First-principles data

magnesium- and titanium-codoped wurtzite AlN, with 16.7% and 16.7% of cation sites occupied, respectively, (0001) film with ε_xx = ε_yy = -2% in the film plane, one Al32Mg8Ti8N48 SQS supercell, all dipoles reversed together via the layered hexagonal structure by DFT-PBEsol (remark: not checked against measurements) → ferroelectric switching barrier 372.3 meV per formula unit, E_reversed − E_initial (dopants fixed in place) -1.0 meV per formula unit, spontaneous polarisation along c, taken as half the switched charge 134.2 μC/cm²
CH3CH(CH3)OH* → CH3CH(CH2)OH* + H* on Ir(111) already carrying 7.8 × 10¹⁴ CO/cm², cell cross-section 1.03 nm^2 by r2SCAN+rVV10//rev-vdW-DF2 (remark: the same calculation in rev-vdW-DF2 missed its lab check on clean surfaces' barriers; the layer rearranges into a higher form than its reference, and a lower one may exist) → reaction barrier measured from the adsorbed reactant 0.94 eV, transition-state energy relative to the gas-phase reactant 0.15 eV, difference in gas-referenced transition-state energy between the covered and clean surfaces (covered − clean) 0.65 eV
AlN(10-10) (clean surface), C atom (bonded to 2 F, and to N and Al of the surface) of intact adsorbed CF2, at a coverage of 1.08/nm² by HSE06 ΔSCF on r2SCAN+rVV10 geometries (remark: not checked against measurements; at best metastable, as a reacted form is lower) → C 1s chemical shift referenced to the carbon atom bonded to 2 F in the free CF2 molecule -5.25 eV
reaction RuCl4(g) + SiHCl3(g) → Ru(SiCl3)Cl3(g) + HCl(g) by ωB97X-D3(BJ) → H–Si bond length (reacting bond, second reactant) 1.47 Å, MBO(H–Si) for the reacting bond in the second reactant 0.94
adsorbate-free wurtzite-type ZnO(10-10), etch step Cl2(g) → Cl (on 1 O and 1 Zn) + Cl (on 2 Zn), with the surface's Zn-O formed, and Zn-O parted (Cl2 breaking its Cl-Cl bond), supercell cross-section 1.34 nm² by transition-state theory on HSE06-D3(BJ)//r2SCAN+rVV10 (remark: not checked against measurements; a lower path may exist) → common logarithm of the rate coefficient in s⁻¹ for crossing the barrier from the adsorbed state at 25 °C 11.8
reaction Ru(acac)2(CO)2* + O* → Ru(acac)(CO)2* + CH3C(O)2CHC(CH3)O* on Ru(10-15) precovered with 5.9 O per nm², 1.69 nm² cell, acac: acetylacetonate by r2SCAN+rVV10//rev-vdW-DF2 (remark: the same calculation in rev-vdW-DF2 missed its lab check on clean surfaces' barriers; the barrier may be too high, as the path starts above the reactants' lowest state; the saddle has no imaginary mode on a rigid slab; the layer rearranges into a higher form than its reference, and a lower one may exist; the search may have missed a lower arrangement of the layer; the clean surface was searched harder than the layer; DFT didn't follow the whole path; the clean surface's cell may differ in width; the clean surface's value is doubtful; it binds differently on the clean surface) → difference in gas-referenced transition-state energy between the covered and clean surfaces (covered − clean) 3.34 eV
reactant complex of the gas-phase ligand exchange Ti(N(CH3)2)4 + SiH2Cl2 → TiH(N(CH3)2)3 + SiHCl2N(CH3)2, S = 0 by r2SCAN-D4//ωB97X-D3(BJ) (remark: not checked against measurements) → ΔH_298 with respect to the isolated reactants -57.1 kJ mol⁻¹
hydroxylated m-HfO2(-111) surface (OH coverage: 2.3 nm⁻² terminal, 2.3 nm⁻² bridging), band of the Hf-O stretch of OH bonded to two Hf (mixed with the bend of OH bonded to two Hf; the higher in wavenumber of 2 such; one mode per cell) at the reacting site before the step O-H* + O-Hf(OH)3* → (O)2Hf(OH)2* + H2O (earlier: HfCl4 binds at O-H and loses Cl as HCl, then H2O replaces the grafted group's Cl with OH, releasing HCl (three times)), supercell cross-section 1.3 nm² by r2SCAN+rVV10 (remark: less sure, as it couples to atoms that were held) → relative weight of the specified vibration in the band 56 %
the reaction H2* → 2 H* on Si-terminated PtSi(011) (axes b < a < c) precovered with 6.3 Cl per nm², 1.58 nm² cell by RPBE//rev-vdW-DF2 (remark: the surface itself rearranges) → reaction barrier measured from the adsorbed reactant 0.87 eV, activation barrier for the back reaction starting from separately adsorbed products 0.65 eV, transition-state energy relative to the gas-phase reactant 0.87 eV, difference in gas-referenced transition-state energy between the covered and clean surfaces (covered − clean) 0.36 eV
wurtzite AlN doped with Ca on 12.5% of cation sites and charge-compensated by vacancies on 4.17% of the N sites, fully relaxed Al42Ca6N46 supercell, one special quasi-random structure by HSE06 on r2SCAN+rVV10 geometries (remark: this method missed its lab check) → theoretical energy band gap (counting any defect levels) 1.6 eV
α-cristobalite SiO2(101) with 4.9 single silanols per nm², band of the bend of OH bonded to Si (mixed with the Si-O stretch of OH bonded to Si; motion of the slab's own bonds; the higher in wavenumber of 2 such; 4 modes per cell), 1.6 nm² cell by r2SCAN+rVV10 (remark: such values missed their lab check in r2SCAN+rVV10) → intensity-weighted mean harmonic frequency 986 1/cm
clean α-Al2O3(0001) surface, surface Al atom (bonded to H and 3 O; 0.5 Å above the adsorbate-free surface's top heavy atom) beside the adsorbed product of the step SiH3* → SiH2* + H* (earlier: SiH3(NiPr2) dissociates at its bond to NiPr2), at a coverage of 0.73/nm² by r2SCAN ΔSCF on r2SCAN+rVV10 geometries (remark: its lab check passed, but had no case like this; its calibration, in a metal, may not carry over; the product may have lower forms) → Al 2p3/2 binding energy (referenced to the vacuum level of the adsorbate-free surface, calibrated to one measured line) 77.40 eV
CO on S's site in free-standing monolayer 1T-SnS2 by dielectric-dependent range-separated hybrid r2SCAN (remark: such values missed their lab check) → charge-state transition level (+/0) referenced to the VBM 1.83 eV, charge-state transition level (+/0) under the CBM 1.75 eV, CTL (+1/0) w.r.t. vacuum -6.19 eV, charge-state transition level (0/-) referenced to the VBM 3.09 eV, charge-state transition level (0/-) under the CBM 0.49 eV, CTL (0/-1) w.r.t. vacuum -4.93 eV
rutile (TiO2), vanadium dopant on a Ti site, charge -1, spin 1, about D2h symmetry, nucleus: Ti with 6 O at 1.92 to 2.02 Å, 3.54 Å from the atom with the most spin, mean of 4 alike by DD-PBE0 on HSE06 geometries (remark: not checked against measurements) → ⁴⁷Ti QCC -13.5 MHz
α-AlF3(01-12) at the pentacoordinated surface site, reaction Al* + 3 F* + 2 CH3COOH(g) → Al vacancy + AlF(CH3COO)2(g) + 2 HF(g) at a top Al atom (originally bonded to 5 F), 1.92 nm^2 surface supercell by ωB97M-V//r2SCAN+rVV10 (remark: r2SCAN+rVV10 missed its lab check on which materials etch) → overall reaction energy per atom removed 5.04 eV
amorphous gallium-zinc oxide (1:1 Ga:Zn), Zn atom (bonded to 4 O at 1.89 to 1.99 Å), quenched sample no. 3, free of defects by r2SCAN with semicore states (remark: such values missed their lab check; a learned potential made the glass) → electric quadrupole interaction constant C_Q(⁶⁷Zn) -10.8 MHz
HfB2 (hafnium boride) (P6/mmm), Li impurity, chemical-potential range limited by precipitation of the pure elements or by vacancies forming spontaneously, without other compounds as competing phases by RPBE on r2SCAN geometries (remark: the same calculation in r2SCAN missed its lab check; may not be converged with the cell's size; this route is in doubt) → Hf-rich equilibrium activation enthalpy of diffusion via V_Hf, with its most stable site as the zero of energy 9.55 eV, equilibrium E_a for Hf-vacancy-assisted diffusion from the ground-state site, B-rich 6.61 eV
gas-phase ion-pair formation e⁻ + Pt(C2Me2)(CO)2 → Pt(CO)2⁻ + MeC≡CMe⁺ + e⁻, C2Me2: 2-butyne by PBE0-D3(BJ)//ωB97X-D3(BJ) (remark: not checked against measurements) → thermochemical reaction threshold ΔE(0 K) 9.45 eV
amorphous InGaZnO4 with a low mass density of 5.53 g cm⁻³, Ga atom (neighbours O at 1.83, 1.88 and 1.94 Å; H at 1.56 Å; nearest metal Zn at 3.02 Å; 1.56 Å from the defect) at an O vacancy with one H 2.7 Å away (charge -1; as H on metal; the missing O was bonded to 1 Ga and 2 Zn; the metals nearest to the vacant site are Ga at 1.4 Å, Zn at 1.8 Å, Ga at 2.9 Å, Zn at 3.4 Å and Ga at 3.7 Å) by HSE06 ΔSCF on r2SCAN geometries (remark: not checked against measurements; a learned potential made the glass; metals trap two of the electrons, and in HSE06 such forms are almost never as stable as charge +1; without the cell's charged background, about 0.2 eV higher per unit of positive charge) → Ga 2p chemical shift in binding energy, referenced to the average of all Ga sites in the defect-free film -0.15 eV
amorphous gallium-zinc oxide (2:1 Ga:Zn), O atom (bonded to 2 Ga and 1 Zn; 2.73 Å from the defect) at interstitial H (charge -1; as H on metal; nearest metals Ga at 1.6 Å, Ga at 2.7 Å, Zn at 2.8 Å, Zn at 3.0 Å and Ga at 3.0 Å) by HSE06 on r2SCAN geometries (remark: such values missed their lab check; a learned potential made the glass; usually not the lowest form at this charge; includes a lasting rearrangement of the glass) → electric quadrupole coupling constant C_Q of the O-17 nucleus 5.03 MHz
bixbyite In2O3 (Ia-3), F dopant on an O site complexed with a C dopant on an O site, charge 0, spin 1/2, about C1 symmetry, nucleus: O with 4 In at 2.13 to 2.22 Å, 3.42 Å from the atom with the most spin by DFT-HSE06 (remark: this charge is never the stable one) → ¹⁷O principal hyperfine coupling constant (smallest in magnitude) -5.72 MHz, ¹⁷O principal hyperfine coupling constant (middle by magnitude) -5.76 MHz, ¹⁷O principal hyperfine coupling constant (largest in magnitude) -20.6 MHz, core contribution to the ¹⁷O Fermi contact term 4.06 MHz
V_O–H complex near the o-Hf0.5Zr0.5O2(100)/a-SiO2 interface, 5.9 Å from interface 1, on the orthorhombic Hf0.5Zr0.5O2 side by DFT-HSE06 (remark: one site in one model; this method missed its lab check) → E(+1/-1) − E_v, orthorhombic Hf0.5Zr0.5O2 4.87 eV
O at an interstitial site in amorphous In-Ga-Zn oxide (In:Ga:Zn = 1:3:2 at. ratio) by HSE06 (relaxed in HSE06) (remark: a learned potential made the glass; not checked against measurements; it may sooner change its charge at some sites; a lower hop is often missed) → standard deviation over sites of the lowest single-hop barrier (charge -2, the spare oxide ion moves on) 0.46 eV
slab model of the orthorhombic Pca21 ZrO2 (100) surface (free-standing, 6 cation layers), polar axis ∥ c, uncapped, 1×2 cell, Zr-site Ba doping in the surface cation plane, 1 Ba and 1 O vacancy per 51 Å² by PBEsol on r2SCAN+rVV10 geometries (remark: not checked against measurements; the doped film is only metastable) → incorporation energy per Ba dopant from rocksalt BaO, with monoclinic ZrO2 as by-product -1.210 eV per Ba, vacuum-level step change ΔΔE_vac (doped minus undoped, dopant side minus opposite side) -1.67 eV